Calculated properties

DFT-LDA run on intermetallic Sc8FeCu2 (C2/m), neutral iron on the copper site (FeCu), 33-atom supercell finished: density of electronic states g(E) within roughly 0.4 eV on either side of the Fermi level = 0.950 states/eV per atom
PET-OMAD-S (machine-learned potential) run on Nb3Ga2C (P4132), (001) surface, 3.5 Å film finished: γ_surf = 2.56 J m⁻²
HSE run on intermetallic TaFe4Zn (F-43m), scandium-for-tantalum substitution (ScTa), 1/4 substitution finished: density of electronic states g(E) within roughly 0.4 eV on either side of the Fermi level = 0.497 states/eV per atom, electron spin polarization in an energy window around E_F = -26.45 %, net spin magnetization integrated over the cell = 40.28 Bohr magnetons, maximum site-projected spin moment = 3.040 Bohr magnetons
GGA-PBEsol run on RhAs, (100) film, about 11 Å thick, with Sb for the outermost As finished: mean nearest-neighbour (NN) spacing = 2.456 Å, thickness between the outermost atoms = 10.95 Å, nearest-neighbour separation between a substitutional atom and the host film = 2.636 Å
r²SCAN run on AlSiCN (P3m1), V substituting for Si, 1 in 18 (remark: doubtful: the run may have ended in a false, metastable or unconverged electronic or spin state) finished: energy of substitution = 1.99 eV
GGA-PBEsol run on scandium hafnium manganese selenide (Sc3Hf3MnSe2) (P-62m) finished: density = 8.738 g/cc, mean nearest-neighbour (NN) spacing = 2.708 Å, unit cell dimension a = 7.438 Å, c = 3.503 Å, average distance from Se to its 9 nearest neighbors = 2.862 Å
MACE-MPA-0 (machine-learned potential) run on Hf7ZrV6Fe6W4 (R3m) finished: volume = 16.1 Å³/atom
HSE run on intermetallic Mg4ScZn5 (P4/mmm) (remark: doubtful) finished: density of electronic states g(E) within roughly 0.4 eV on either side of the Fermi level = 0.319 states/eV per atom
r²SCAN run on (11-20)-oriented intermetallic SrPdGa2 surface (R-3m), 10.8-Å-thick slab finished: E_vac − E_F = 3.68 eV
SevenNet-0+D3(BJ) (machine-learned potential) run on PbMn2Br6 (C2/m) finished: VRH shear modulus G = 8.41 GPa, Young's modulus (Voigt–Reuss–Hill average) = 22.08 GPa, Hill-averaged Poisson ratio = 0.313
GGA-PBEsol run on intermetallic V3Cr2Al2 (R-3m) finished: density of electronic states g(E) within roughly 0.4 eV on either side of the Fermi level = 0.982 states/eV per atom, electron spin polarization in an energy window around E_F = 6.93 %, maximum site-projected spin moment = 1.052 Bohr magnetons
r²SCAN run on aluminum arsenide (P42/mnm), selenium-for-arsenic substitution (SeAs), 1/16 substitution finished: unit cell dimension a = 6.915 Å, c = 4.022 Å, average bond length at the dopant site (4 nearest neighbors) = 2.552 Å, volume change per atom = 0.391 %